First-principles data

[PBEsol] TcOsO6 (space group P4/mmm), external pressure of 16 GPa (remark: doubtful): distance from osmium to the furthest atom in its first coordination sphere = 1.825 Å
[PBEsol] marcasite-type OsP2 (space group Pnnm), -1% uniaxial strain along [100]: distance from osmium to the furthest atom in its first coordination sphere = 2.371 Å, mean lateral strain ε_lat = 0.299 %
[PBEsol] omeiite (OsAs2), under biaxial strain of +0.5% in the (010) plane: distance from osmium to the furthest atom in its first coordination sphere = 2.490 Å, strain component in the direction normal to (010) = -0.197 %
[PBEsol] Os2Si3 (space group Pbcn), -1.5% biaxial strain in the (001) plane: distance from osmium to the furthest atom in its first coordination sphere = 2.991 Å, strain component in the direction normal to (001) = 1.189 %
[PBE] Os2ReYSi2 (space group Cmmm), external pressure of 6 GPa: distance from osmium to the furthest atom in its first coordination sphere = 2.758 Å, (V − V_0)/V_0 = -2.609 %